Simulation summary

| formula | space group | system | method | result |
|---|---|---|---|---|
| W2NbCN2 | Cm | Cm-ordered, unlike-pair fraction 67% | DFT (r2SCAN) | volume per atom 11.2 Å³ per atom |
| HfSn3O8 | C222 | in the HfTi3O8 lattice | r2SCAN+D3(BJ)-ATM | directionally averaged hole effective mass (harmonic mean) 2.107 m_0 |
| Li6SiMoO8 | Pm | +3% biaxial strain in the (001) plane | DFT (PBE) | maximum distance from Si to its first-shell neighbors 1.674 Å; strain perpendicular to the (001) plane -1.781 % |
| TiSi2-type RuAl2 | - | +1% uniaxial strain parallel to [100] | PET-MAD-S 1.6 (machine-learned potential) | lowest optical phonon frequency at Γ (imaginary shown as negative) 122.4 cm⁻¹ |